Simulation summary

aqueous reaction Si(NH2)(OH)2-NHSiH3 + F⁻ + NH4⁺ (Si–N cleavage, silicon nitride cluster model), 3 additional explicit water molecules, 1 M preassociated etchant, associative pathway | LC-ωPBE-D3(BJ)/SMD//B3LYP-D4 (remark: this method missed its lab check) | G(reactant complex) − G(separated reactants) at 25 °C: 20.3 kJ/mol | G(TS1) − G(separated reactants) for Si–F formation at 25 °C: 44.7 kJ/mol | free-energy difference at 25 °C (first intermediate, an adduct, minus separated reactants): 33.9 kJ/mol | Gibbs free energy of the second transition state (H transfer) relative to the separated reactants at 25 °C: 44.7 kJ/mol | Gibbs free energy change from the separated reactants to the second intermediate, an adduct, at 25 °C: 22.9 kJ/mol | ΔG(TS3, Si–N cleavage + H transfer) vs. separated reactants at 25 °C: 35.4 kJ/mol
alpha-CaF2, O-for-F substitution, net spin moment: 1 μB for charge 0, 0 μB for charge -1 | DD-r2SCAN | ΔQ (0/-1): 3.01 amu^½ Å | largest single-atom relaxation between charge states 0 and -1: 0.21 Å
initially bare anatase TiO2(001), after replacing 5.5 O per nm² by 2 Br each, reaction O(surface) + Br2(g) → 2 Br(surface) + 1/2 O2(g), 1.28 nm² cell | r2SCAN+rVV10 (remark: not checked against measurements; a rebuilt layer, which a real surface needn't reach; the starting surface has a lower form) | mean ΔE_rxn from zero up to this coverage: 0.23 eV
aluminum (100) surface, bare before adsorption, with 18.9 × 10¹⁴ N atoms/cm² adsorbed, cell area 1.27 nm² | r2SCAN+rVV10 (remark: a rebuilt layer, which a real surface needn't reach; from a provisional projection) | average back-bond ICOHP to Al before surface modification (bonds that stay intact, surface Al that receives 3 added N): -1.60 eV | post-modification mean ICOHP of surviving Al-Al back bonds at surface Al bonded to 3 added N: -1.23 eV
amorphous indium-gallium oxide (2:1 In:Ga), Ga atom (with a share of the trapped electrons; neighbours O at 1.88, 1.94 and 1.95 Å; nearest metal In at 2.73 Å; 1.62 Å from the defect) at an O vacancy holding one H (charge -1; as H on metal; the missing O was bonded to 2 In and 1 Ga; nearest metals Ga at 1.6 Å, In at 1.9 Å, In at 2.4 Å, In at 3.1 Å and Ga at 3.1 Å) | r2SCAN (remark: not checked against measurements; a learned potential made the glass; metals trap two of the electrons, and in HSE06 such forms are almost never as stable as charge +1; without the cell's charged background, about 0.2 eV higher per unit of positive charge; with the core hole its sign may differ) | initial-state Ga 1s binding energy relative to the average for gallium in the defect-free film: 0.00 eV | defect-induced initial-state shift in the Ga 1s binding energy of the same atom: -0.04 eV
the reaction Si3H8* → SiH3SiH2SiH2* + H* on Ru/Si-terminated CsCl-type RuSi(110) precovered with 2.1 tmm per nm², 0.97 nm² cell, tmm: trimethylenemethane | harmonic transition-state theory on RPBE//rev-vdW-DF2 (remark: an adsorbate has partly split; it may split as it lands) | log10(k1/s⁻¹), forward step, T = 200 °C: -1.1 | log10(k1/s⁻¹), forward step, T = 300 °C: 1.3 | log10(k1/s⁻¹), forward step, T = 400 °C: 3.0
single Bi adatom on diamond(111):H with every top C atom bearing one H | transition-state theory on PBEsol (remark: the same calculation in r2SCAN+rVV10 missed its lab check on barriers; a barrier under about 0.01 eV isn't resolved; the prefactor is assumed, and may be tenfold off; only a scale, as the barrier is under 3 kT) | k_hop per path along the easiest direction (T = 25 °C): 6e+12 s⁻¹ | k_hop per path along the easiest direction (T = 100 °C): 7.5e+12 s⁻¹ | k_hop per path along the easiest direction (T = 250 °C): 1.1e+13 s⁻¹ | k_hop per path along the easiest direction (T = 400 °C): 1.4e+13 s⁻¹
TaSi2 (space group P6222), Ga on Ta's site, rich limits set by the pure elements or spontaneous vacancies, ignoring other compounds | PBEsol on r2SCAN geometries (remark: not checked against measurements) | heat of solution of bulk gallium at the Ta-rich limit: 4.08 eV | heat of solution of bulk gallium at the Si-rich limit: 2.33 eV
gas-phase dissociative electron attachment e⁻ + Al(OH)(Me-amd)2 → Al(Me-amd)2 + OH⁻, Me-amd: N,N'-dimethylacetamidinato | PBE0-D3(BJ)//ωB97X-D3(BJ) (remark: not checked against measurements) | 0 K thermochemical limit for the reaction: 3.84 eV
H_i defect in amorphous Sn-Zn oxide, cation ratio Sn:Zn = 1:1, 155-atom cell, configuration 3, Fermi energy at the conduction band edge, ½H2 reference | HSE06 (relaxed in HSE06) (remark: a learned potential made the glass; not checked against measurements; includes a lasting rearrangement of the glass) | formation energy of the charge -1 defect at its most stable site as an OH group with two electrons trapped alongside: -0.56 eV
amorphous In-Ga-Zn-O (In:Ga:Zn = 10:1:1), 19 O atoms (those within 4 Å of the defect) at an O vacancy with one H 3.6 Å away (charge -1; as H on metal; the missing O was bonded to 3 In and 1 Zn; the metals nearest to the vacant site are In at 1.7 Å, In at 2.0 Å, In at 2.3 Å, In at 3.5 Å and In at 3.9 Å) | r2SCAN (remark: not checked against measurements; a learned potential made the glass; it may ionize in a larger cell; metals trap two of the electrons, and in HSE06 such forms are almost never as stable as charge +1; without the cell's charged background, about 0.2 eV higher per unit of positive charge) | average initial-state O 1s core-level binding energy shift relative to the same atoms in the defect-free structure: -0.01 eV
single W adatom on Ta(110) with Mg in a quarter of its top layer | transition-state theory on PBEsol with r2SCAN+rVV10's prefactor (remark: not checked against measurements; the adatom is metastable, as it's lower once it enters or rearranges the surface; the added element's arrangement is assumed) | k_hop per path along the easiest direction (T = 25 °C): 2.8e-19 s⁻¹ | k_hop per path along the easiest direction (T = 100 °C): 5e-13 s⁻¹ | k_hop per path along the easiest direction (T = 250 °C): 6.8e-06 s⁻¹ | k_hop per path along the easiest direction (T = 400 °C): 0.060 s⁻¹
S_O near the amorphous HfO2/MoS2 monolayer heterointerface, d = 1.4 Å from interface 2 into a-HfO2, local coordination 3 × Hf | HSE06+D3(BJ) (remark: one site in one model; a metastable level; includes a wider rearrangement of the stack; this method missed its lab check; includes rebonding) | vertical trap level above EV of monolayer MoS2 for charge +1 to 0: 2.17 eV | ionic relaxation energy in charge state 0 after a vertical transition from charge state +1: 1.39 eV | ΔQ (+1/0): 14.9 amu^½ Å
hafnium silicide (HfSi2) (space group Cmcm), C49 structure, axes c < a < b, in tension along [001], other stresses relaxed | RPBE (remark: the same calculation in r2SCAN missed its lab check; in r2SCAN an instability sets in before the peak) | tensile σ_ideal (first true-stress peak): 23.4 GPa
amorphous InGaZnO4 surface with 6.9 OH groups per nm², band of the Si-C stretch of CH3 bonded to Si (mixed with the rock of CH3 bonded to Si; 2 modes per cell) at the reacting site after the step O-H* + O-SiMe2(NMe2)* → (O)2SiMe2* + HNMe2 (earlier: SiMe2(NMe2)2 binds at O-H and loses NMe2 as HNMe2), simulation cell of 1.2 nm² | r2SCAN+rVV10 (remark: such values missed their lab check in r2SCAN+rVV10; one small patch, and a learned potential made the glass; the product may have lower forms) | lowest harmonic frequency in the band: 661 cm^-1 | harmonic wave number of the uppermost mode in the band: 688 cm^-1
shorted metal-ferroelectric-metal structure of Pca2_1 Hf0.5Zr0.5O2(001) with W(110) as top and bottom electrodes, 8 cation planes thick, ordered alloy, bcc W strained to fit the film, abrupt single-domain model, polarization counted from cubic fluorite, with Hf in place of all the outermost cations at its top interface, polarized away from the top interface | r2SCAN+rVV10 (remark: not checked against measurements) | change in electron barrier height at the top interface relative to the stoichiometric interface: -0.06 eV